Calculated properties

With PBEsol, we obtain for In$_3$AsS$_3$ (Cm, #8) a formation energy per atom of -0.4 eV/atom.